First-principles data

Crystal & Symmetry & Case & Theory & Result & experiment \\
\hline
Pt2CuAl & #119 & - & PBEsol & density of states within about 0.2 eV of the Fermi level 0.375 states/eV per atom; shear modulus (Hill average) 44.77 GPa; Young's modulus (Hill average) 125.5 GPa; elastic constant C11 247.8 GPa; elastic constant C12 207.4 GPa; elastic constant C13 181.7 GPa & - \\
AgCuAl2 & #225 & - & LDA & density of states within about 0.2 eV of the Fermi level 0.373 states/eV per atom; mean Fermi velocity 8.836 10⁵ m/s & - \\
ordered W0.5Mo0.5Si2 & #65 & - & r2SCAN & density of states within about 0.2 eV of the Fermi level 0.068 states/eV per atom; shear modulus (Hill average) 202.7 GPa; Young's modulus (Hill average) 468.3 GPa; Drude plasma energy (mean over directions) 2.511 eV; resistivity times mean free path, ρλ (mean over directions) 55.11 10⁻¹⁶ Ω m²; Poisson's ratio (Hill average) 0.155 & - \\
AuCuGe2 & #164 & keeping the AuCuSn2 lattice & PBE & density of states within about 0.2 eV of the Fermi level 0.419 states/eV per atom; mean Fermi velocity 9.257 10⁵ m/s & - \\
L12 Ag3Au & #221 & keeping the Ag3In lattice & PBEsol & density of states within about 0.2 eV of the Fermi level 0.275 states/eV per atom; mean Fermi velocity 10.49 10⁵ m/s & - \\
rock-salt TiN & Fm-3m & - & r2SCAN & density of states within about 0.2 eV of the Fermi level 0.406 states/eV per atom; mean Fermi velocity 7.320 10⁵ m/s; Drude plasma energy (mean over directions) 7.863 eV; resistivity times mean free path, ρλ (mean over directions) 6.007 10⁻¹⁶ Ω m² & plasma energy = 7 eV \\
NiAl3 & #187 & - & PBEsol & density of states within about 0.2 eV of the Fermi level 0.428 states/eV per atom; shear modulus (Hill average) 25.99 GPa; Young's modulus (Hill average) 72.05 GPa; elastic constant C11 139.9 GPa; elastic constant C12 84.99 GPa; elastic constant C13 77.19 GPa & NiAl3 (Pnma): Young's modulus = 143 GPa \\
ordered InP0.5Sb0.5 & #156 & - & rSCAN & density of states within about 0.2 eV of the Fermi level 0.029 states/eV per atom & - \\
C15 ZrZn2 & - & [001] axis strained uniaxially by -3% & LDA & density of states within about 0.2 eV of the Fermi level 1.175 states/eV per atom; energy relative to the unstrained cell 7.180 meV/atom; uniaxial stress, positive in tension -5.173 GPa & - \\
Pt2Cu & P-3m1 & on the lattice of Al2Cu & PBEsol & density of states within about 0.2 eV of the Fermi level 1.238 states/eV per atom; mean Fermi velocity 3.769 10⁵ m/s; Drude plasma energy (mean over directions) 6.864 eV; Drude plasma energy (in the basal plane) 6.988 eV; Drude plasma energy (along c) 6.607 eV; resistivity times mean free path, ρλ (mean over directions) 5.323 10⁻¹⁶ Ω m² & - \\
AgCuTi & P3m1 & - & optB88-vdW & density of states within about 0.2 eV of the Fermi level 0.878 states/eV per atom; mean Fermi velocity 3.134 10⁵ m/s & - \\
ordered Ta0.5Nb0.5C & #187 & - & r2SCAN & density of states within about 0.2 eV of the Fermi level 0.790 states/eV per atom; mean Fermi velocity 3.421 10⁵ m/s; shear modulus (Hill average) 117.1 GPa; Young's modulus (Hill average) 309.8 GPa; elastic constant C11 501.9 GPa; elastic constant C12 178.6 GPa & - \\